First-principles data

Within r²SCAN+rVV10 with HSE06 band edges, cubic CaO (100) on a M'-GdTaO₄ (111̄) substrate (remark: 4f levels left out) is found to have a valence offset (film less substrate) of 0.567 eV and a conduction offset (film less substrate) of 0.276 eV.
Within r²SCAN+rVV10, I4/mmm Bi2O2Se(101) on Pnma YCuS2(100) is found to have a work of separation of 0.832 J/m², a shortest distance across of 2.17 Å and an interface dipole of -1.97 eV.
Within r²SCAN+rVV10, Fm-3m CoSi2(110) on Fm-3m Cu(100), fit 3 is found to have a work of separation of 3.33 J/m², a shortest distance across of 2.28 Å and a contact potential of 0.524 eV.
Within r²SCAN, Ca(BF₄)₂ (P4/nnc, No. 126) is found to have a strain at the best match to Ge(001) that keeps its symmetry of 4.5 %, a smallest cell that fits Ge(001) within 2% of 145 Å², a strain at the best simple match to Ge(001) that keeps its symmetry of 4.5 % and a strain at the best simple match to Ge(001) of 4.5 %.
rutile IrO₂ (110)/tetragonal CaO₂ (001) was studied in r²SCAN+rVV10, where its shortest distance across equals 2.35 Å and its interface dipole equals 0.670 eV.
Within G₀W₀@r²SCAN (with r²SCAN's spin-orbit coupling added), Be₂HfF₈ (I4₁/acd, No. 142) is found to have a calculated least direct gap by G0W0 with spin-orbit coupling of 11.99 eV and a calculated excess of the least direct gap over the band gap by G0W0 with spin-orbit coupling of 0.00 eV.
Ti8Ga4N (P4/mmm) was studied in r²SCAN, where its bulk modulus equals 142 GPa.
Within r²SCAN+rVV10, Pm-3m RuAl(100) on R-3m B6O(10-11) (remark: this method failed a lab check: work of separation) is found to have a work of separation of 3.66 J/m².